Calculated properties

## amorphous oxide with a metal composition of In:Ga:Zn = 5:1:3, O atom (bonded to 3 In and 1 Zn at 2.00 to 2.25 Å), sample 5, generated by quenching, no defect introduced
LAK on r2SCAN geometries results
remark: such values missed their lab check; a learned potential made the glass
nuclear quadrupole coupling constant C_Q of ¹⁷O: 4.48 MHz